Simulation summary

| crystal | symmetry | system | theory | remark | result |
|---|---|---|---|---|---|
| CoMn(10-10) slab | R-3m | 4.9 Å film | PBEsol | doubtful | density of states within about 0.2 eV of the Fermi level 1.928 states/eV per atom |
| NiAs-type nickel bismuthide(10-10) slab | - | 14.5 Å film | PBE | - | density of states within about 0.2 eV of the Fermi level 0.795 states/eV per atom |
| HfSnSe$_{2}$Te$_{2}$ | Pm | isolated sheet, 2 layers | LDA | doubtful | density of states within about 0.2 eV of the Fermi level 0.243 states/eV per atom |
| TaNbN$_{2}$ | - | (010)-oriented film, about 12 Å thick (on the ordered crystal's own axes), with P for the outermost N | PBE | - | density of states within about 0.2 eV of the Fermi level 0.498 states/eV per atom |
| hafnium monophosphide | Fm-3m | - | r2SCAN | - | density of states within about 0.2 eV of the Fermi level 0.403 states/eV per atom; mean Fermi velocity 9.134 10⁵ m/s |
| YLiSi | P-62m | - | optB88-vdW | doubtful | density of states within about 0.2 eV of the Fermi level 0.088 states/eV per atom |
| ScPdZnAl | F-43m | - | PBEsol | - | density of states within about 0.2 eV of the Fermi level 0.431 states/eV per atom; mean Fermi velocity 5.355 10⁵ m/s |
| PtCuSn2 | P-3m1 | (10-10) surface, 3.5 Å film | LDA | - | density of states within about 0.2 eV of the Fermi level 0.437 states/eV per atom |
| MnAlGe | - | (100) film, about 10 Å thick, with Fe for the outermost Mn | vdW-DF2 | - | density of states within about 0.2 eV of the Fermi level 0.516 states/eV per atom; spin polarisation near the Fermi level -16.12 %; largest spin moment on one atom 2.404 μB |
| HfSeTe | P3m1 | isolated sheet, 2 layers | LDA | - | density of states within about 0.2 eV of the Fermi level 0.269 states/eV per atom |
| BiPd | P6$_{3}$/mmc | - | PBE | - | density of states within about 0.2 eV of the Fermi level 0.467 states/eV per atom |
| TaWS$_{4}$ | Cm | - | r2SCAN+D3(BJ)-ATM | - | density of states within about 0.2 eV of the Fermi level 0.352 states/eV per atom |